[LDA] Cu5In (space group P-62m), (10-10) surface, 4.0 Å thick layer: average DOS within approximately ±0.2 eV of the Fermi level = 0.355 states/eV per atom
[HSE06] NbCrSi (space group P-62m), (10-10) surface, 11.4 Å film (remark: doubtful): workfunction = 4.1 eV
[HSE06] CaVF5 (space group C2/c), oxygen replacing fluorine (site 3 of 3), substitution level 1/20: calculated widest band gap in the vicinity of the Fermi level = 3.483 eV, calculated E_LUMO − E_HOMO = 3.483 eV, total magnetic moment per cell = 7 μ_B, maximum local spin moment = 1.631 μ_B
[LDA] Heusler MnRh2Al, (110) surface, 8.4 Å thick layer: magnetization M = 1.0 Bohr magnetons per atom
[r2SCAN+D3(BJ)] ruthenium monosulfide (space group P4/nmm), ultrathin sheet, thickness 1 layer: average nearest-neighbor distance = 2.291 Å, out-of-plane distance between the outermost atoms = 2.476 Å, cell length a = 3.855 Å
[r2SCAN] Nb4RhPt3 (space group P4/mmm): average DOS within approximately ±0.4 eV of the Fermi level = 0.666 states/eV per atom
[HISS] Lu2MoO6 (space group I-42m), (101) surface, 11.6 Å thick layer: IP = 8.1 eV
[PET-OMat-S (machine-learned potential)] Ti2RhPtCu2Al2 (space group P-4m2): cell volume per atom = 14 Å^3/atom
[HSE06] InGaO2 (space group R-3m), (11-20) surface, 4.5 Å thick layer (remark: doubtful: it includes the strain energy of another functional's geometry): surface energy σ = 1.3 J/m^2
[vdW-DF-cx] SrCoGe2 (space group R-3m), (11-20) surface, 8.0 Å thick layer (remark: doubtful): magnetization M = 0.0 Bohr magnetons per atom
[r2SCAN] TiPd2 (space group C2/m): cell volume per atom = 15 Å^3/atom
[r2SCAN+D3(BJ)] VSn2Se6 (space group P-31m), sheet, 2 layers (remark: doubtful: the cells may differ in a second way, such as a distortion that only some of them made, so their differences needn't come from the stated change): average DOS within approximately ±0.2 eV of the Fermi level = 0.249 states/eV per atom
[MACE-MPA-0 (machine-learned potential)] MgTaPt2 (space group P4/mmm): GH = 73.84 GPa, Young's modulus (Voigt–Reuss–Hill average) = 190.6 GPa, elastic constant C11 = 265.1 GPa, elastic constant C12 = 97.82 GPa, elastic constant C13 = 117.1 GPa, elastic constant C33 = 185.2 GPa
[HSE06] MgHfPt2Sb2 (space group I-42d), (110) surface, 4.5 Å thick layer: IP = 4.2 eV
[mTASK] Co3Pd, (0001)-cut slab, thickness ≈ 8 Å, W substituted for the outermost Pd: average DOS within approximately ±0.2 eV of the Fermi level = 0.790 states/eV per atom, spin polarization around the Fermi energy = -51.41 %, maximum local spin moment = 1.919 μ_B
[optB86b-vdW] Ta4FeRh (space group P4/mcc), (101) surface, 7.8 Å thick layer: average DOS within approximately ±0.2 eV of the Fermi level = 1.124 states/eV per atom
[BEEF-vdW] La3Rh2 (space group R-3), neutral missing lanthanum atom (14-fold site), 30-atom simulation cell: average DOS within approximately ±0.4 eV of the Fermi level = 0.773 states/eV per atom
[r2SCAN+SOC] Y4AgAl3 (space group P4/mmm), (110) surface, 5.0 Å film: average DOS within approximately ±0.2 eV of the Fermi level = 0.892 states/eV per atom
[MS-PBEl] In5P2AsSb2 (space group F222), germanium replacing indium (next to 4 Sb), substitution level 1/15 (remark: doubtful: it includes the strain energy of another functional's geometry): substitution energy E_sub = 0.9 eV
[r2SCAN+rVV10] Zr2Co3Si4 (space group Cmce) (remark: doubtful: it includes the strain energy of another functional's geometry): ΔEf = -0.8 eV/atom
[HSE06+D3] Hf3TiS2Se6 (space group C2): calculated electronic band gap = 0.8 eV
[TM] Ag2GeS3 (space group P2_1/c), (010) surface, 9.7 Å thick layer: EA = 4.2 eV
[HSE06] TiCu2 (space group Fd-3m), manganese replacing copper, substitution level 1/16 (remark: doubtful): total magnetic moment per cell = 22.84 μ_B
[LDA] Mg2AuZn3 (space group R-3m), copper replacing magnesium, substitution level 1/8 (remark: doubtful): average DOS within approximately ±0.4 eV of the Fermi level = 0.217 states/eV per atom
[optPBE-vdW] YTe2 (space group P4/nmm), (100) surface, 15.3 Å film (remark: doubtful): average DOS within approximately ±0.2 eV of the Fermi level = 0.294 states/eV per atom
[PBEsol] Ca5ZnO6 (space group C2/m): ΔEf = -2.7 eV/atom
[HSE06] KMgH9C2O10 (space group P-1), neutral H interstitial, 46-atom cell, from the pure elements (remark: doubtful: it includes the strain energy of another functional's geometry): E_f = 2.7 eV
[MACE-MPA-0 (machine-learned potential)] MgZrAuAg (space group F-43m), neutral missing zirconium atom, supercell size: 32 atoms, reference: pure elements: E_f = 1.3 eV
[HSE06] TlHClBr (space group Cm), (010) surface, 10.0 Å thick layer: calculated electronic band gap = 4.5 eV
[PBEsol] Pt6Zn2PbSb3 (space group Pm): average DOS within approximately ±0.4 eV of the Fermi level = 0.374 states/eV per atom, GH = 39.23 GPa, Young's modulus (Voigt–Reuss–Hill average) = 106.8 GPa, frequency of the highest optical mode at Γ in the computed cell = 206.9 cm-1, mixing enthalpy with respect to Cmcm Pt3ZnSb2 and Cmcm Pt3ZnPb2 = -1.528 meV atom⁻¹, Hill-averaged Poisson ratio = 0.362
[HSE06] Ba2CuO3 (space group Immm), Cl substituting for O (next to 1 Cu), 1 in 15: average DOS within approximately ±0.4 eV of the Fermi level = 0.027 states/eV per atom
[revPBE0] KNaC2 (space group Pnma), cesium replacing potassium, substitution level 1/8: calculated widest band gap in the vicinity of the Fermi level = 6.131 eV, calculated E_LUMO − E_HOMO = 6.131 eV